DFT results

Task: estimate the DFT (PBEsol) result for Tl2OsCl3Br3 (Fmm2).
Answer: density of states within about 0.2 eV of the Fermi level 0.494 states/eV per atom, spin polarisation near the Fermi level -94.22 % and largest spin moment on one atom 1.245 μB

Task: estimate the DFT (PBEsol) result for ordered EuSe<sub>0.5</sub>Te<sub>0.5</sub> (P4/mmm) (remark: doubtful).
Answer: density of states within about 0.2 eV of the Fermi level 0.750 states/eV per atom and spin polarisation near the Fermi level 82.52 %

Q: What does DFT (LDA) give for A15 Mo<sub>3</sub>Ga (Pm-3n) (+2% biaxial strain in the (001) plane, other dimensions held)?
A: The density of states within about 0.2 eV of the Fermi level is 0.500 states/eV per atom.

Task: estimate the WC result for NiSb (Fm-3m).
Answer: density of states within about 0.2 eV of the Fermi level 0.631 states/eV per atom and mean Fermi velocity 8.901 10⁵ m/s

Task: estimate the DFT (r2SCAN) result for AlTiGeN (P-6m2) (at 1.5 GPa) (remark: doubtful).
Answer: density of states within about 0.2 eV of the Fermi level 0.295 states/eV per atom

Task: estimate the WC result for MnFePd<sub>3</sub>Ni<sub>3</sub> (Pmmm).
Answer: density of states within about 0.2 eV of the Fermi level 0.664 states/eV per atom, spin polarisation near the Fermi level -42.42 % and largest spin moment on one atom 3.828 μB

Q: What does DFT (PBEsol) give for TiRu3Al6 (Amm2) (+2% biaxial strain in the (010) plane)?
A: The density of states within about 0.2 eV of the Fermi level is 0.436 states/eV per atom, the energy relative to the unstrained cell is 10.41 meV/atom and the mean in-plane stress, positive in tension is 5.636 GPa.

Task: estimate the DFT (PBEsol) result for Ni<sub>3</sub>Zn<sub>3</sub>GaSb (Amm2) (+2.4% biaxial strain in the (001) plane).
Answer: density of states within about 0.2 eV of the Fermi level 0.400 states/eV per atom, energy relative to the unstrained cell 6.408 meV/atom and mean in-plane stress, positive in tension 3.411 GPa

Task: estimate the WC result for FeB-type TiSi (Pnma) (-3.6% uniaxial strain along [100]).
Answer: density of states within about 0.2 eV of the Fermi level 0.290 states/eV per atom

Task: estimate the DFT (r2SCAN) result for GeTi<sub>3</sub>C<sub>3</sub>Sn (P3m1) (on the lattice of GeNb3C3Sn).
Answer: density of states within about 0.2 eV of the Fermi level 0.389 states/eV per atom

Q: What does DFT (r2SCAN) give for Ni<sub>2</sub>AuSn (P4/mmm) (+1.2% biaxial strain in the (001) plane)?
A: The density of states within about 0.2 eV of the Fermi level is 0.511 states/eV per atom, the mean Fermi velocity is 4.274 10⁵ m/s, the energy relative to the unstrained cell is 1.440 meV/atom and the mean in-plane stress, positive in tension is 1.169 GPa.

Task: estimate the PW91 result for C15 CaAl<sub>2</sub> (Fd-3m).
Answer: density of states within about 0.2 eV of the Fermi level 0.454 states/eV per atom

Q: What does DFT (PBE) give for Zr2TaMoC4 (C2/m) (-1.5% biaxial strain in the (100) plane)?
A: The density of states within about 0.2 eV of the Fermi level is 0.331 states/eV per atom, the energy relative to the unstrained cell is 9.424 meV/atom and the mean in-plane stress, positive in tension is -8.643 GPa.

Q: What does DFT (PBE) give for TaNiSi<sub>2</sub> (Pmn2<sub>1</sub>)?
A: The density of states within about 0.2 eV of the Fermi level is 0.525 states/eV per atom.

Q: What does PW91 give for fluorite-type PtGa<sub>2</sub>?
A: The density of states within about 0.2 eV of the Fermi level is 0.436 states/eV per atom and the mean Fermi velocity is 9.538 10⁵ m/s.

Q: What does DFT (r2SCAN) give for Ti2MoNbRu4 (Pmmm)?
A: The density of states within about 0.2 eV of the Fermi level is 0.783 states/eV per atom.

Q: What does PW91 give for Nb2CN (Pmmn) (+1% uniaxial strain along [001])?
A: The density of states within about 0.2 eV of the Fermi level is 0.419 states/eV per atom.

Task: estimate the DFT (PBE) result for WMo (Cmmm) (+1.5% uniaxial strain along [001], other dimensions held).
Answer: density of states within about 0.2 eV of the Fermi level 0.535 states/eV per atom, mean Fermi velocity 7.708 10⁵ m/s and uniaxial stress, positive in tension 6.591 GPa

Q: What does DFT (PBE) give for Nb<sub>2</sub>CSi (Pmmn) (on the lattice of Hf2CSi)?
A: The density of states within about 0.2 eV of the Fermi level is 0.563 states/eV per atom.

Q: What does DFT (PBEsol) give for ZnCdW<sub>2</sub>O<sub>6</sub> (R32)?
A: The density of states within about 0.2 eV of the Fermi level is 0.397 states/eV per atom.

Task: estimate the DFT (r2SCAN) result for NiAl<sub>2</sub> (P-3m1) (-1.6% uniaxial strain along [0001]).
Answer: density of states within about 0.2 eV of the Fermi level 0.383 states/eV per atom

Q: What does DFT (PBE) give for ordered Cd<sub>0.5</sub>Zn<sub>0.5</sub>Sb<sub>2</sub> (F222) (remark: doubtful)?
A: The density of states within about 0.2 eV of the Fermi level is 0.052 states/eV per atom.

Q: What does LAK give for HfCo<sub>2</sub>NiSi<sub>4</sub> (Pm)?
A: The density of states within about 0.2 eV of the Fermi level is 0.521 states/eV per atom.

Q: What does DFT (PBE) give for RuNiGe<sub>4</sub> (R-3m)?
A: The density of states within about 0.2 eV of the Fermi level is 0.475 states/eV per atom.